Within LAK ΔSCF on r²SCAN geometries, a Ga atom (with a share of the trapped electrons; neighbours O at 1.85, 1.88 and 1.95 Å; nearest metal Zn at 2.50 Å; 1.69 Å from the defect) at an O vacancy with one H 2.2 Å away (charge -1; as H on metal; the missing O was bonded to 1 Ga and 2 Zn; the metals nearest to the vacant site are Zn at 1.6 Å, Ga at 1.7 Å, Zn at 1.7 Å, Zn at 2.7 Å and Zn at 3.3 Å) in glassy InGaZnO4 (remark: not checked against measurements; a learned potential made the glass; it may ionize in a larger cell; metals trap two of the electrons, and in HSE06 such forms are almost never as stable as charge +1; without the cell's charged background, about 0.2 eV higher per unit of positive charge) is found to have a core-level Ga 2p binding-energy shift (relative to its element's mean in the defect-free film) of -0.84 eV.
Within r²SCAN, an O atom (bonded to 1 Ga and 3 Zn; 3.58 Å from the defect) at an O vacancy holding two H (charge +2; as one H on metal and a hydroxyl; the missing O was bonded to 2 Ga and 1 Zn; nearest metals Ga at 1.7 Å, Zn at 2.0 Å, Ga at 2.9 Å, Zn at 3.0 Å and Ga at 3.3 Å) in Ga-Zn-O in the amorphous phase (Ga:Zn at. ratio 1:5) (remark: such values missed their lab check; a learned potential made the glass) is found to have a quadrupole coupling C_Q of ¹⁷O of 2.12 MHz and a field-gradient asymmetry η of 0.41.
the (111) surface of rhodium covered by one quarter of a monolayer of oxygen was studied in GGA-PBEsol (remark: the added element's arrangement is assumed), where its work function equals 5.74 eV.
Within HSE06+D3(BJ), a Se vacancy decorated with H near the amorphous Al2O3/monolayer WSe2 interface (1.6 Å from interface 1, on the WSe2 monolayer side) (remark: one site in one model; one charge is only metastable; the glass itself may hold the carrier; includes a wider rearrangement of the stack; this method missed its lab check) is found to have a transition level above valence band of monolayer WSe2 (-1/-2) of 2.00 eV.